crystal	symmetry	functional	cell volume per atom [A^3/atom]
ZnLaPt	P4/nmm	DFT (PBEsol)	21.2